Simulation summary

Task: estimate the PET-OMat-S (machine-learned potential) result for Ni$_{3}$RuSi$_{4}$ (R3, rhombohedral).
Answer: minimum optical phonon frequency ω$_{min}$ at the Γ point (imaginary modes negative) 143.8 cm^-1

Q: What does PET-MAD-S 1.6 (machine-learned potential) give for ordered Hf$_{0.25}$Zr$_{0.75}$O$_{2}$ (P$\bar{4}$m2, tetragonal) ([110] axis strained uniaxially by -2%)?
A: The V/N is 11.1 Å3/atom.

Q: What does GW (G0W0 from PBE) give for wurtzite AlSb (P6$_{3}$mc, hexagonal) (biaxially strained by -2.25% in the (10$\bar{1}$0) plane)?
A: The computed band-gap energy is 1.36 eV.
Experimentally, unstrained AlSb (sphalerite, F-43m) has a band gap of 1.6 eV (298 K).

Q: What does PBEsol give for ordered PtGe$_{0.5}$Si$_{0.5}$ (Pmn2$_{1}$, orthorhombic) (P = 5 GPa)?
A: The N(E) within ~0.2 eV of E$_{F}$ is 0.229 states/eV per atom.